Simulation summary

Calculations on anatase TiO2 with 1 Ca for Ti and 2 F for O in 16 formula units (lowest arrangement found, stress-free, space group P-4m2, the ideal anatase cell's axes a ≤ b) with DFT (PBEsol) (remark: not checked against measurements) yield a lattice parameter along the a axis of 3.778 Å, a b-axis length of 3.778 Å, a c-axis length of 9.884 Å and a V_cell/Z of 35.26 Å³.
Calculations on a supported Al cluster of 4 atoms on α-SiO2(101) (cristobalite) with 4.9 single SiOH/nm² (adsorbed without reacting with the surface) with rev-vdW-DF2 (remark: the same calculation in r2SCAN+rVV10 missed its lab check; may include a change of the surface itself; rests on an intact structure that is metastable against reacting with the surface; the flat form isn't level) yield an energy of the heaped or upright form less the flat-lying form of -0.15 eV.
With rev-vdW-DF2, we obtain for Fe2(CO)6(S2)(cr) (molecular crystal, space group P-1, Z = 2 in the primitive cell) (remark: this method missed its lab check on differences between like compounds; melting and decomposition are ignored; this method overstates metal-organics' vapor pressures, on average over tenfold; this functional's sublimation energies depend on the pseudopotentials) a base-10 logarithm of the vapor pressure in Pa at -25 °C of -1.1, a base-10 logarithm of the vapor pressure in Pa at 25 °C of 1.8, a base-10 logarithm of the vapor pressure in Pa at 75 °C of 3.9 and an equilibrium sublimation temperature at p = 1 Torr of 305 K.
With ωB97M-V//r2SCAN+rVV10, we obtain for the ligand transfer F* + AlCl(CH3)2 → Cl* + AlF(CH3)2, which hands Cl to a top Al atom (originally bonded to 3 O and 3 F; already with 2 Cl in place of as many F) on surface-fluorinated α-Al2O3(0001), 15.3 F nm⁻² (1.37 nm² supercell) (remark: not checked against measurements) a reactant adsorption energy before reaction (negative means binding) of -0.45 eV.
Calculations on oxygen interstitial in low-density a-InGaZnO4 with a density of 5.53 g cm⁻³ (site with a peroxide configuration at q = 0, O–Ga = 1.91 Å and O–Zn = 2.02 Å on one O, O–Zn = 1.90 Å and O–In = 2.20 Å on the other) with DFT (r2SCAN) (remark: a learned potential made the glass; not checked against measurements, and a related check on crystals missed; one site in one model) yield a (0/−2) defect level above the top of the valence band of 0.38 eV.
Calculations on the reaction IrH(PF3)4(g) + 5/2 [AlCl3]2(g) + 13 H2(g) → IrAl(s) + 4 AlF3(g) + 15 HCl(g) + 4 PH3(g) with ωB97M(2) with measured sublimation enthalpies and rev-vdW-DF2's formation energy of the solid (remark: the same calculation in ωB97M-V missed its lab check) yield a ΔH_rxn(298 K) of 10.44 eV.
With scalar-relativistic r2SCAN, we obtain for an isolated P⁰–Hf⁰ atom pair (Hf → P (at rest), vs. E_lab, classical scattering on the repulsive part of V(r), lowest state found) (remark: not checked against measurements) a nuclear stopping cross section at 676 eV of 675 eV Å², a nuclear stopping cross section at 2029 eV of 1250 eV Å², a nuclear stopping cross section at 6763 eV of 2160 eV Å² and a nuclear stopping cross section at 20288 eV of 3320 eV Å².
Calculations on thermal ALD of CoSi on Co/Si-terminated CoSi(100) from Co2(CO)8, then SiH4 (doses: 10 Pa for 2 s then 100 Pa for 10 s, with 5 s purges) with a mean-field microkinetic model on RPBE//rev-vdW-DF2 (worse than guessing on published processes) (remark: this model missed its lab check; growth from the precursor alone may be false; the model has no sink for the precursor's carbon, so any that stays limits growth; unlimited, CVD-like growth from an endless supply of gas, off the film's composition, with solid C favoured) yield a net Co atom uptake per ALD cycle at 400 °C of 160000 atoms/nm² and a net Si atom uptake per ALD cycle at 400 °C of 310000 atoms/nm².
Calculations on the reaction O-H* + Zr(NMe2)4 → O-Zr(NMe2)3* + HNMe2 (first ligand exchange) on hydroxylated monoclinic ZrO2(001) with 7.5 bridging OH/nm² (1.07 nm² supercell) with ωB97M-V//r2SCAN+rVV10 (remark: r2SCAN+rVV10 missed its lab check on barriers; includes a rearrangement after desorption; no saddle was found; other bonds change too; the barrier from the intact adsorbed state is unknown) yield an energetic span of the reaction path, desorption included (largest rise from any state to a later one) of 0.01 eV.
Calculations on the reaction Sc(N(CH3)2)3(g) + 3/2 [AlI3]2(g) + 3 H2(g) → Al3Sc(s) + 3 HCN(g) + 3 CH4(g) + 9 HI(g) with rev-vdW-DF2 (remark: this method missed its lab check, putting depositions too far uphill) yield a ΔEel for the reaction of 12.60 eV, a Gibbs free energy of reaction at 200 °C and 1 bar partial pressure of each gas of 5.16 eV, a Gibbs free energy of reaction at 300 °C and 1 bar partial pressure of each gas of 3.83 eV and a Gibbs free energy of reaction at 400 °C and 1 bar partial pressure of each gas of 2.50 eV.
With optB88-vdW//r2SCAN+rVV10, we obtain for an inhibitor layer of 1-hexyne (bound by BuCCH → C6H9* + ½ H2) on Ru(0001) (clean surface) (surface cell area 1.57 nm²) (remark: r2SCAN+rVV10 missed its lab check on layers' densities and losses) a reaction energy per additional molecule on increasing the coverage from 4.4 to 5.1 nm⁻² of -1.75 eV, a reaction energy per additional molecule on increasing the coverage from 5.1 to 5.7 nm⁻² of -1.93 eV, a reaction energy per additional molecule on increasing the coverage from 5.7 to 6.3 nm⁻² of -1.53 eV and a reaction energy per additional molecule on increasing the coverage from 6.3 to 7 nm⁻² of 1.78 eV.
Calculations on the gas-phase silylation reaction SiHCl3 + SiH2Cl2 → SiHCl2SiHCl2 + HCl with ωB97M-V//ωB97X-D3(BJ) (remark: not checked against measurements) yield a heat of reaction ΔH at 298 K of 104.3 kJ mol⁻¹, a ΔG of reaction at 100 °C and 1 bar of 109.7 kJ mol⁻¹, a ΔG of reaction at 200 °C and 1 bar of 111.8 kJ mol⁻¹, a ΔG of reaction at 300 °C and 1 bar of 114.0 kJ mol⁻¹ and a ΔG of reaction at 400 °C and 1 bar of 116.1 kJ mol⁻¹.
With scalar-relativistic LDA, we obtain for an isolated Cs⁰–Lu⁰ atom pair (zero of energy at infinitely separated atoms, lowest electronic state obtained) (remark: not checked against measurements) an interaction potential at an internuclear distance of 1.5 Å of 42.82 eV, an interaction potential at an internuclear distance of 1.6 Å of 29.99 eV, an interaction potential at an internuclear distance of 1.8 Å of 14.81 eV, an interaction potential at an internuclear distance of 2 Å of 7.147 eV, an interaction potential at an internuclear distance of 2.2 Å of 3.333 eV and an interaction potential at an internuclear distance of 2.4 Å of 1.412 eV.
Calculations on polar o-Hf0.5Zr0.5O2 co-doped on the cation sublattice with Al (6.25%) and Ta (6.25%) (zero stress, single Hf14Zr14Al2Ta2O64 SQS cell, homogeneous polarization switching with polar and spacer layers interchanged) with DFT (PBEsol) (remark: not checked against measurements) yield a relative energy of the reversed state (initial state = 0, dopants not redistributed) of 9.2 meV per formula unit and a c-axis spontaneous polarization, half the polarization change on switching of 49.1 μC/cm2.
With transition-state theory on r2SCAN+rVV10, we obtain for 1,3-dimethylimidazol-2-ylidene adsorbed on a-HfO2 with an OH site density of 6.7 sites/nm² (in-plane cell area 1.19 nm², pressure of the gas 10 Pa) (remark: not checked against measurements; one patch of a glass that a learned potential made) a log₁₀ of the equilibrium fractional surface coverage of the undissociated molecule at 250 °C, reactions excluded of 0.0.
Calculations on the reaction CCCC* → 2 C2* on Si-terminated C54-TiSi2(111) with RPBE//rev-vdW-DF2 (remark: the surface itself rearranges) yield a transition-state energy relative to the adsorbed reactant of 1.16 eV.
With transition-state theory on PBEsol with r2SCAN+rVV10's prefactor, we obtain for a lone Al adatom at a square-microfaceted A step on Cu(111) (remark: the same calculation in r2SCAN+rVV10 missed its lab check on barriers; the prefactor is assumed, and may be tenfold off) a single-path rate of adatom descent at the step via atomic exchange at 25 °C of 6.1e+09 s⁻¹, a single-path rate of adatom descent at the step via atomic exchange at 100 °C of 2.1e+10 s⁻¹ and a single-path rate of adatom descent at the step via atomic exchange at 250 °C of 8.4e+10 s⁻¹.
With PBE0-D3(BJ)//ωB97X-D3(BJ), we obtain for the electron-impact fragmentation of FeF(CO)3 gas into the cation Fe(CO)3⁺ and the atomic anion F⁻ (remark: not checked against measurements; a ground state's spin is unsure) a thermochemical threshold at 0 K of 8.17 eV.
Calculations on the model's 4 Mo atoms bonded to nine Mo and one O in the electrode in a stack of Mo(110)/a-SiO2/Mo(110) (+1.8 O/nm²) with PBEsol on r2SCAN geometries (remark: atoms' shifts narrowly missed their lab check; one small model of the interface; the stack has a lower, rebuilt form) yield an average initial-state Mo 3d core-electron binding energy shift (ΔCEBE) from the mean line in the electrode interior of 0.02 eV, a min. initial-state Mo 3d BE shift vs. the mean BE inside the electrode of -0.03 eV and a maximum initial-state Mo 3d core-level shift relative to the mean line inside the electrode of 0.14 eV.
With r2SCAN + a Boltzmann size-effect model, we obtain for ThCr2Si2-type ScCo2Si2 (single-crystalline, (001) top surface, I ∥ [100], specularity parameter p = 0 at all surfaces) (remark: not checked against measurements; its bulk resistivity comes from a calculation that missed its lab check) a ρ(295 K) of a square wire, w = h = 5 nm of 57.9 μΩ-cm, a ρ(295 K) of a square wire, w = h = 10 nm of 38.6 μΩ-cm and a ρ(295 K) of a square wire, w = h = 20 nm of 28.4 μΩ-cm.
With HSE06 on r2SCAN+rVV10 geometries, we obtain for a (001)-oriented TiO2/ZrO2 superlattice in the rutile structure (1 and 3 cation planes in turn, stress-free, space group Cmmm) (remark: not checked against measurements) a theoretical bandgap energy of 4.3 eV.
With hybrid DFT (HSE06), we obtain for thulium-doped HfO2 in the polar Pca2_1 phase, Tm on 12.5% of cation sites with compensating V_O on 3.12% of O sites (zero stress, single Hf28Tm4O62 SQS, single domain, axis 1 ∥ long axis, axis 3 ∥ P (fluorite reference)) (remark: not checked against measurements) a piezoelectric coefficient e33 of -0.56 C/m², a piezoelectric coefficient e31 of -0.42 C/m², a piezoelectric coefficient e32 of -0.94 C/m², a piezoelectric coefficient e15 of 0.12 C/m² and a piezoelectric coefficient e24 of 0.59 C/m².
Calculations on polar orthorhombic (Pca21) ZrO2 with Be on 3.12% of the cation sites and compensating vacancies on 1.56% of the O sites ((111) film at -2% biaxial strain, one quasi-random Zr31BeO63 cell) with DFT (r2SCAN) (remark: not checked against measurements) yield a cell parameter a of 5.242 Å, a b-axis lattice constant of 5.051 Å and a unit-cell parameter c of 5.045 Å.
With rev-vdW-DF2, we obtain for the dissociation of adsorbed CH3C(CH)OH into adsorbed CH3C(C)OH and H on Ir(211) (remark: this method missed its lab check) a transition-state energy relative to the adsorbed reactant of 0.72 eV.
Calculations on the aqueous half-reaction [MoF2(OH)2(H2O)2] + H⁺ + e⁻ ⇌ [MoF2(OH)(H2O)3] with PBE0-D3(BJ)/SMD//B3LYP-D4 with no outer waters (remark: the same calculation in ωB97M-V/SMD missed its lab check; the method's mean absolute error on like measurements is 0.38 V) yield an E°_red (vs. SHE) of -0.28 V.
With scalar-relativistic Hartree-Fock, we obtain for an isolated Ga⁰–Lu⁰ atom pair (b = 0 trajectory on the lowest electronic state found, as a function of relative translational energy) (remark: not checked against measurements) a distance of closest approach r0 at E = 1 eV of 2.195 Å, a distance of closest approach r0 at E = 3 eV of 2.019 Å, a distance of closest approach r0 at E = 10 eV of 1.720 Å, a distance of closest approach r0 at E = 30 eV of 1.416 Å, a distance of closest approach r0 at E = 100 eV of 1.119 Å and a distance of closest approach r0 at E = 300 eV of 0.875 Å.
Calculations on gaseous ReOCl3 (name: trichlorooxorhenium) with B2GP-PLYP-D3(BJ)//ωB97X-D3(BJ) (remark: not checked against measurements) yield a vertical IP of 8.76 eV, an adiabatic ionisation potential (AIP) of 8.65 eV, an EA_v of 2.24 eV, an adiabatic electron affinity (EA_a) of 2.55 eV and a VDE of the anion of 2.82 eV.
With DFT (r2SCAN), we obtain for a Zn atom (bonded to 4 O; 2.66 Å from the defect) at interstitial H (charge -1; as a hydroxyl; nearest metals Zn at 2.4 Å, Zn at 2.4 Å, Zn at 2.6 Å, Zn at 2.7 Å and In at 2.7 Å) in amorphous indium gallium zinc oxide with an atomic ratio of In:Ga:Zn = 1:3:6 (remark: not checked against measurements; a learned potential made the glass; it may ionize in a larger cell; metals trap two of the electrons, and in HSE06 such forms are almost never as stable as charge +1; without the cell's charged background, about 0.2 eV higher per unit of positive charge; with the core hole its sign may differ) a Zn 1s XPS binding energy shift (initial-state approximation) referenced to the mean of all Zn sites in the defect-free film of 0.13 eV and an initial-state chemical shift of the Zn 1s XPS binding energy from the same atom's defect-free value of 0.13 eV.
With LAK + Landauer transport, we obtain for Ta at the Σ3 (112)[1-10] CTB in BCC Mo (substitutional at Mo site, 2.74 solute atoms/nm²) (remark: the same calculation in r2SCAN missed its lab check on pure metals' clean boundaries; the solute hardly binds there; the solute's site lies off the boundary plane; may not be converged) a solute-induced increase in specific grain boundary resistance of 0.085 fΩ m², an area-normalized resistance of 0.762 fΩ m², a mean reflection coefficient for electrons of 46.8 % and a Landauer G/A of 0.6140 ×10¹⁵ S/m².
With r2SCAN + a Boltzmann size-effect model, we obtain for Ni5Al3 (space group Cmmm) ((111) surface on top, [1-10] current flow, single-crystal, purely diffuse surfaces, a the shorter of the a and b axes) (remark: not checked against measurements; its bulk resistivity comes from a calculation that missed its lab check) a ρ(295 K) of a square wire, w = h = 5 nm of 44.2 μΩ-cm, a ρ(295 K) of a square wire, w = h = 10 nm of 29.5 μΩ-cm and a ρ(295 K) of a square wire, w = h = 20 nm of 22.1 μΩ-cm.
Calculations on aqueous-phase [In(C3H11N2)(OH)(H2O)4]3+ (octahedral, singlet, ligand bound by 1 amine N, protonated at amine N; ligand, in any protonation state: 1,3-diaminopropane) with B3LYP-D4/C-PCM with 12 explicit outer waters yield a mean indium–amine nitrogen bond length of 2.244 Å, a mean In–O(hydroxido) bond length of 2.100 Å, a ⟨r(In–OH2)⟩ of 2.242 Å, a number of solute–H···OH₂ hydrogen bonds to the outer waters of 11 and a number of solute–outer water hydrogen bonds with the solute as acceptor of 2.
Calculations on the mean line of the regular Ge atoms inside the Si0.75Ge0.25 in a stack of SiO2 on relaxed Si0.75Ge0.25(001) with PBEsol ΔSCF on HSE06 geometries (remark: one small model of the interface; the alloy is an ordered stand-in) yield a Ge 2p XPS chemical shift relative to the free GeH4 molecule (solid referred to the valence band edge of Si0.75Ge0.25, molecule to the vacuum level) of -7.59 eV.